* V$_{11}$Pt(001) slab in Immm, 6.2 Å thick layer: DFT-PBEsol work function φ 4.80 eV
* Co$_2$ZnSn$_4$ in R$\bar{3}$m: DFT-PBEsol volume 18.7 A^3/atom
* K$_2$TlVSe$_4$ in I$\bar{4}$2m: PET-OMat-S (machine-learned potential) (remark: without LO-TO splitting) ω$_{max}$(Γ) 364 cm-1
* CoPdHf$_3$Si$_4$ in Cm: rMS-RPBEl DOS near E$_F$ (about ±0.4 eV) 0.463 states/eV per atom
* V$_2$RhGa(100) slab in I4/mmm, 10.3 Å thick layer: DFT-HSE06 computed band gap E$_g$ 0.00 eV
* Ba$_2$UCoO$_6$ in Fm$\bar{3}$m, tungsten-on-uranium substitution, 1-in-4 replacement: PBEsol+SOC (remark: doubtful) DOS near E$_F$ (about ±0.4 eV) 0.459 states/eV per atom
* Ga$_3$AlP$_4$ in P3m1, neutral gallium vacancy (site 6 of 6), 48 atoms per supercell: DFT-PBEsol (remark: doubtful) total magnetization of the cell 0.205 μB, largest atomic spin magnetic moment 0.048 μB
* ZrSn$_2$SSe$_5$ in Cm: PET-OMAD-S+D3(BJ) (machine-learned potential) bulk modulus B$_0$ 43 GPa
* La$_2$AsSe(110) slab in P4/mmm, 15.2 Å thick layer: DFT-PBEsol (remark: doubtful) DOS near E$_F$ (about ±0.2 eV) 0.425 states/eV per atom
* Cs2LiSb in Cmcm, (010) surface, 13.1 Å film: SG4 VBM depth below vacuum 2.29 eV
* Ga$_6$AlP$_2$As$_5$ in Cm: DFT-r2SCAN lattice constant a 17.27 Å, unit-cell edge length b 3.967 Å, lattice constant c 9.707 Å
* Hf$_2$Zr$_2$TaS$_{10}$ in P$\bar{3}$m1, neutral sulfur vacancy (site 2 of 5), 45 atoms per supercell: r2SCAN+D3(BJ) average outward movement of the atoms coordinating the defect site 0.412 Å, displacement d$_{max}$ of the most displaced host atom 0.440 Å
* Si3C in P-6m2, (11-20) surface, 6.8 Å film: DFT-r2SCAN mean nearest-neighbour (NN) spacing 2.020 Å, slab thickness d between the centres of the outermost atoms 6.603 Å, separation of the closest pair of atoms 1.371 Å
* MoNi$_2$Si$_3$ in R3m, tungsten-on-molybdenum substitution, 1-in-4 replacement: BEEF-vdW DOS near E$_F$ (about ±0.4 eV) 0.425 states/eV per atom
* Cd3S2Se in P63mc: HLE16 computed minimum direct energy gap 2.116 eV
* Al2PAs in I-42d, (110) surface, 3.9 Å film: HISS computed minimum direct energy gap 3.231 eV